Calculated properties

When V6MnFe5 (Immm) is calculated with r2SCAN, the site-projected magnetic moment of Mn is 2.82 Bohr magnetons. We ran r2SCAN on MgNiPt2 (P4/mmm) and found that its site-projected magnetic moment of Ni is 0.90 Bohr magnetons and its site-projected magnetic moment of Pt is 0.20 Bohr magnetons. We ran r2SCAN on Co17LaY (R3m) and found that its site-projected magnetic moment of La is -0.28 Bohr magnetons and its site-projected magnetic moment of Y is -0.28 Bohr magnetons. When Ba2ScAg3Bi4 (P-4m2) is calculated with r2SCAN+rVV10, the site-projected magnetic moment of Sc is 0.25 Bohr magnetons. When CrO10Si4 (P-1) is calculated with r2SCAN+U, the site-projected magnetic moment of Cr is 1.57 Bohr magnetons. We ran r2SCAN+U+rVV10 on Br6CsLiMo (C2) and found that its site-projected magnetic moment of Mo is 1.62 Bohr magnetons. When Ni3Rh2Ti4 (C2/m) is calculated with r2SCAN, the site-projected magnetic moment of Rh is -0.04 Bohr magnetons. We ran r2SCAN on CoMnTa4 (I422) and found that its site-projected magnetic moment of Ta is -0.12 Bohr magnetons, its site-projected magnetic moment of Mn is 2.16 Bohr magnetons and its site-projected magnetic moment of Co is 0.55 Bohr magnetons. We ran r2SCAN+U on ClF4LiNp (C2/m) and found that its site-projected magnetic moment of Np is 2.54 Bohr magnetons. When Al3Y5 (P6_3/mcm) is calculated with r2SCAN, the site-projected magnetic moment of Al is 0.03 Bohr magnetons. When CuMn7O48P12 (P1) is calculated with r2SCAN+U, the site-projected magnetic moment of Cu is -1.03 Bohr magnetons. We ran r2SCAN+U on AmCrO4 (I4_1/amd) and found that its site-projected magnetic moment of Cr is 0.96 Bohr magnetons, its site-projected magnetic moment of Am is 5.40 Bohr magnetons and its site-projected magnetic moment of O is -0.06 Bohr magnetons.